Simulation summary

Task: estimate the harmonic transition-state theory on RPBE//rev-vdW-DF2 result for the reaction HfH(cyclo[CCHCHCHCH])(NH)* → Hf(cyclo[CCHCHCHCH])(NH)* + H* on Hf/N-terminated HfN(100).
Answer: log10 of the forward rate constant in s⁻¹ at 200 °C 0.7, log10 of the forward rate constant in s⁻¹ at 300 °C 3.0, log10 of the forward rate constant in s⁻¹ at 400 °C 4.6 and 300 °C reverse rate constant per site at unit coverages, log10(k/s⁻¹) 9.1

Task: estimate the harmonic transition-state theory on optB88-vdW//rev-vdW-DF2 result for the reaction Ni(iPr-dad)* → Ni(CH3CH(CH3)NCHCHNC(CH3)CH3)* + H* on Ni/Si-terminated NiSi(010) (axes b < a < c) (iPr-dad: 1,4-diisopropyl-1,4-diazabutadiene) (remark: the same calculation in rev-vdW-DF2 missed its lab check on barriers; the surface itself rearranges).
Answer: log10 of the forward rate constant in s⁻¹ at 200 °C 7.3, log10 of the forward rate constant in s⁻¹ at 300 °C 8.1 and log10 of the forward rate constant in s⁻¹ at 400 °C 8.8

Task: estimate the harmonic transition-state theory on rev-vdW-DF2 result for the reaction AlH3(N(CH3)3)* → AlH2(N(CH3)3)* + H* on Rh(111) precovered with 1.9 acac per nm² (1.57 nm² cell, acac: acetylacetonate) (remark: this method missed its lab check on clean surfaces' barriers; it may split as it lands; may be too fast, as any rise to the separated fragments isn't counted).
Answer: log10 of the forward rate constant in s⁻¹ at 200 °C 13.0, log10 of the forward rate constant in s⁻¹ at 300 °C 13.1 and log10 of the forward rate constant in s⁻¹ at 400 °C 13.1

Q: What does harmonic transition-state theory on rev-vdW-DF2 give for the reaction NH* → H* + N* on Al/Cu-terminated η2-CuAl(001) (axes b < c < a) (remark: this method missed its lab check on barriers)?
A: The log10 of the forward rate constant in s⁻¹ at 200 °C is -3.8, the log10 of the forward rate constant in s⁻¹ at 300 °C is -0.9, the log10 of the forward rate constant in s⁻¹ at 400 °C is 1.2 and the 300 °C reverse rate constant per site at unit coverages, log10(k/s⁻¹) is 3.0.

Task: estimate the harmonic transition-state theory on RPBE//rev-vdW-DF2 result for HCOOH* dissociation to COOH* and H* on Ru(0001) with 1.9 preadsorbed methylcyclopentadienyl groups per nm² (slab cell with a surface area of 1.59 nm²).
Answer: log10 of the forward rate constant in s⁻¹ at 200 °C 7.8, log10 of the forward rate constant in s⁻¹ at 300 °C 8.6, log10 of the forward rate constant in s⁻¹ at 400 °C 9.2 and 300 °C reverse rate constant per site at unit coverages, log10(k/s⁻¹) 2.9

Q: What does harmonic transition-state theory on r2SCAN+rVV10//rev-vdW-DF2 give for the reaction Mo(CH3)Cl3* + H* → MoCl3* + CH4* on the Mo(111) surface (remark: the same calculation in rev-vdW-DF2 missed its lab check on barriers; only an estimate, as no saddle converged; further bonds break past the saddle)?
A: The log10 of the site-normalized forward rate constant in s⁻¹ at unit coverages, 200 °C is 4.0, the log10 of the site-normalized forward rate constant in s⁻¹ at unit coverages, 300 °C is 5.7, the log10 of the site-normalized forward rate constant in s⁻¹ at unit coverages, 400 °C is 7.0 and the 300 °C reverse rate constant per site at unit coverages, log10(k/s⁻¹) is 3.8.

Q: What does harmonic transition-state theory on rev-vdW-DF2 give for the reaction Ni(tmeda)Cl2* + Al(CH3)2* → Ni(tmeda)Cl* + Al(CH3)2Cl* on Al-terminated NiAl(100) (tmeda: tetramethylethylenediamine) (remark: this method missed its lab check on barriers; the barrier may be far too high, as the path may not begin at the reactant's lowest pose; only an estimate, as no saddle converged)?
A: The log10 of the site-normalized forward rate constant in s⁻¹ at unit coverages, 200 °C is 3.6, the log10 of the site-normalized forward rate constant in s⁻¹ at unit coverages, 300 °C is 5.3, the log10 of the site-normalized forward rate constant in s⁻¹ at unit coverages, 400 °C is 6.5 and the 300 °C reverse rate constant per site at unit coverages, log10(k/s⁻¹) is 4.5.

Task: estimate the harmonic transition-state theory on optB88-vdW//rev-vdW-DF2 result for the reaction Ir(C2H4)2(acac)* + O* → Ir(CH3C(O)CC(CH3)O)(C2H4)2* + OH* on Ir(211) precovered with 7.7 O per nm² (1.82 nm² cell, acac: acetylacetonate) (remark: the same calculation in rev-vdW-DF2 missed its lab check on clean surfaces' barriers; the barrier may be too high, as the path starts above the reactants' lowest state; may be too fast, as any rise to the separated fragments isn't counted).
Answer: log10 of the site-normalized forward rate constant in s⁻¹ at unit coverages, 200 °C -14.7, log10 of the site-normalized forward rate constant in s⁻¹ at unit coverages, 300 °C -10.0 and log10 of the site-normalized forward rate constant in s⁻¹ at unit coverages, 400 °C -6.7